Computed values

According to HSE06 hybrid DFT, BaBi2Al2O7 [R32, rhombohedral] ((0001) biaxial strain, ε_∥ = +1.5%, ε_⊥ = 0) has a computed direct gap E_g,dir of 4.800 eV, an energy relative to the unstrained structure of 3.916 meV per atom and a mean in-plane stress σ_∥ (positive = tensile) of 2.285 GPa.

According to TM, Sr3Se2Te [P-3m1] has a formation energy from the elements of -2.03 eV per atom.

At the DFT (PBEsol) level, PrMn2SiGe [Cmcm, orthorhombic] shows a V/N of 15.9 Å³ per atom.

At the HSE06 hybrid DFT level, FeRhCoSi [F-43m, cubic] (ε = +2% along [001], all other strain components zero) shows a computed E_g of 0.00 eV.

At the DFT (PBEsol) level, L12 TiPd3 shows a resistivity ρ at 300 K of 11.6 μΩ·cm.

At the r2SCAN meta-GGA level, In2AlN3 [P63mc] shows an a-axis lattice constant of 3.389 Å, a length of lattice vector c of 16.68 Å, a density of 5.980 g cm⁻³ and a mean nearest-neighbour (NN) spacing of 2.017 Å.

At the DFT (PBEsol) level, V2In [I4/mmm] shows a C13 of 94.33 GPa, a C33 of 216.8 GPa, a C44 of 111.3 GPa, a direction-averaged Drude plasma frequency of 4.074 eV, an intraband plasma energy for polarisation parallel to the basal plane of 4.762 eV and a ρ_0λ averaged over transport directions of 12.11 10⁻¹⁶ Ω m².

At the TASK level, Ba2ZnH6 [P-3m1] shows a computed direct gap E_g,dir of 2.954 eV.